{"formula": "Ag2Al7", "sg": "P-31m", "case": "(11-20) surface, 5.1 Å film", "xc": "SevenNet-0 (machine-learned potential)", "γ_surf [J/m²]": 0.66}
{"formula": "HfPo(11-20) surface", "sg": "P63/mmc, hexagonal", "case": "thickness t = 9.3 Å", "xc": "PET-MAD-S 1.6 (machine-learned potential)", "γ_surf [J/m²]": 0.72}
{"formula": "MgIr4(110) surface", "sg": "I4/m, tetragonal", "case": "thickness t = 12.9 Å", "xc": "DFT-PBEsol", "γ_surf [J/m²]": 3.41}
{"formula": "BaMg2Sn2(100) surface", "sg": "P4/nmm, tetragonal", "case": "thickness t = 4.9 Å", "xc": "DFT-r2SCAN", "γ_surf [J/m²]": 0.69}
{"formula": "Sr2Ti2Bi2OF2", "sg": "I4/mmm", "case": "(100) surface, 6.1 Å film", "xc": "DFT-PBEsol", "γ_surf [J/m²]": 0.94}
{"formula": "YPd2Sn", "sg": "Fm-3m", "case": "(110) surface, 4.7 Å film", "xc": "mBEEF", "remark": "doubtful: it includes the strain energy of another functional's geometry", "γ_surf [J/m²]": 0.89}
{"formula": "Rb2KOCl(110) surface", "sg": "Cmcm, orthorhombic", "case": "thickness t = 11.8 Å", "xc": "PET-OMAD-S (machine-learned potential)", "γ_surf [J/m²]": 0.25}
{"formula": "NbWMo(100) surface", "sg": "I4mm, tetragonal", "case": "thickness t = 11.1 Å", "xc": "N12", "remark": "doubtful: it includes the strain energy of another functional's geometry", "γ_surf [J/m²]": 3.71}
{"formula": "LaMnTiGe2(100) surface", "sg": "I-4m2, tetragonal", "case": "thickness t = 8.1 Å", "xc": "DFT-r2SCAN", "remark": "doubtful: it includes the strain energy of another functional's geometry", "γ_surf [J/m²]": 1.59}
{"formula": "HfTiNbSn(110) surface", "sg": "P4mm, tetragonal", "case": "thickness t = 4.9 Å", "xc": "DFT-r2SCAN", "γ_surf [J/m²]": 1.59}
{"formula": "AgAlSe2(10-10) surface", "sg": "R-3m, rhombohedral", "case": "thickness t = 4.3 Å", "xc": "DFT-PBEsol", "γ_surf [J/m²]": 0.75}
{"formula": "RhCu2Al3(11-20) surface", "sg": "P-3m1, trigonal", "case": "thickness t = 8.4 Å", "xc": "DFT-PBEsol", "γ_surf [J/m²]": 1.48}